chalcopyrite ZnSiSb₂, (110) surface, 8.5 Å film | HSE06 (remark: doubtful: it includes the strain energy of another functional's geometry) | surface energy: 0.60 J/m²